Computed values

BiPr₂Pt₂Y₃ (No. 121) by r2SCAN -> density 8.62 g/cm³, energy above competing phases 51 meV/atom, states at Fermi level 0.92 per eV per atom
HfIn₄Lu₈N₂₀Sc₇ (No. 160) by r2SCAN -> density 8.82 g/cm³, energy above competing phases 62 meV/atom, cohesive energy 6.03 eV/atom, states at Fermi level 0.07 per eV per atom
Ca₄CsO₁₆Ta₄V (No. 14) by r2SCAN -> density 6.36 g/cm³, energy above competing phases 3 meV/atom, cohesive energy 6.68 eV/atom
LiN₄ScZr₂ (No. 166) by r2SCAN -> density 5.13 g/cm³, energy above competing phases 33 meV/atom, cohesive energy 6.31 eV/atom
CaCdO₂ (No. 227) by r2SCAN+rVV10 -> density 5.80 g/cm³, energy above competing phases 3 meV/atom, cohesive energy 4.62 eV/atom
CsGe₄Ni₄Sc₁₆Te₁₆ (No. 187) by r2SCAN+rVV10 -> density 4.99 g/cm³, energy above competing phases 34 meV/atom, cohesive energy 4.77 eV/atom, states at Fermi level 0.28 per eV per atom
Cu₃Ge₂O₁₂Ta₂ (No. 201) by r2SCAN+U -> density 7.48 g/cm³, energy above competing phases 21 meV/atom
Co₂NiTi (No. 123) by r2SCAN -> density 8.06 g/cm³, energy above competing phases 20 meV/atom, cohesive energy 4.97 eV/atom, states at Fermi level 0.53 per eV per atom
Cu₁₂O₁₈Si₅Sn (No. 1) by B3LYP -> density 4.35 g/cm³, energy above competing phases 144 meV/atom
La3Zn3As3N2 (P21/m) by r2SCAN+rVV10 -> density 6.33 g/cm³, energy above competing phases 20 meV/atom, cohesive energy 4.39 eV/atom
As₇Cu₂₃PoS₃₂Zn (No. 1) by r2SCANh -> density 4.61 g/cm³, energy above competing phases 21 meV/atom
ordered InAs₀.₈P₀.₂ (No. 82) by r2SCAN -> density 5.39 g/cm³, energy above competing phases 2 meV/atom, cohesive energy 3.07 eV/atom
LaSbSc (No. 139) by r2SCAN -> density 5.83 g/cm³, energy above competing phases -16 meV/atom, cohesive energy 4.54 eV/atom, states at Fermi level 0.66 per eV per atom
As₃Ba₂Sr₂ (No. 199) by r2SCAN -> density 4.89 g/cm³, energy above competing phases 62 meV/atom, cohesive energy 3.62 eV/atom, states at Fermi level 0.94 per eV per atom
KS₆Sc₈Se₆ (No. 164) by r2SCAN -> density 3.19 g/cm³, energy above competing phases 53 meV/atom, cohesive energy 5.16 eV/atom, states at Fermi level 0.30 per eV per atom
NaO₂₄TcY₁₁Zr₃ (No. 1) by r2SCAN -> density 5.08 g/cm³, energy above competing phases 96 meV/atom, cohesive energy 7.01 eV/atom
Cu₇Pd₆Pt₁₉ (No. 155) by r2SCAN -> density 17.15 g/cm³, cohesive energy 5.08 eV/atom, states at Fermi level 1.149 per eV per atom
Cs₅Ge₃ (No. 117) by r2SCAN -> density 2.76 g/cm³, energy above competing phases 40 meV/atom, cohesive energy 2.08 eV/atom, states at Fermi level 0.26 per eV per atom
orthorhombic zirconium(IV) nitride by r2SCAN -> density 6.62 g/cm³, energy above competing phases 70 meV/atom, cohesive energy 6.91 eV/atom [experimental value: Zr3N4 (cubic (c-Zr3N4), I-43d): density = 7.15 g/cm³]
AsNi₃Sb (No. 38) by r2SCAN -> density 8.65 g/cm³, energy above competing phases 71 meV/atom, cohesive energy 4.06 eV/atom, states at Fermi level 0.57 per eV per atom
kesterite BeCu₂Se₄Sn by r2SCAN+rVV10 -> density 5.57 g/cm³, energy above competing phases 19 meV/atom, cohesive energy 3.78 eV/atom
Cd₆IrLa₄Sn₆ (No. 229) by PBEsol -> density 8.60 g/cm³, energy above competing phases 24 meV/atom, states at Fermi level 0.40 per eV per atom
Ca₃CdO₁₄Ta₄ (No. 166) by r2SCAN -> density 6.92 g/cm³, energy above competing phases 2 meV/atom, cohesive energy 6.71 eV/atom
lead(II) oxide (No. 54) by r2SCAN+rVV10 -> density 9.83 g/cm³, energy above competing phases 31 meV/atom, cohesive energy 4.22 eV/atom [experimental value: PbO (litharge, P4/nmm): density = 9.14 g/cm³ (printed as specific gravity); PbO (phase not stated): cohesive energy = 661.5 kJ/mol (298.15 K, atomisation enthalpy at 298 K)]